r²SCAN+SOC predicts that TiHf₂Nb₃C₃ (R3, No. 146) has an average volume per atom of 14.6 Å^3/atom. MS2 gives InAl₂PAs₂ (I-4m2, No. 119) an average volume per atom of 23.6 Å^3/atom.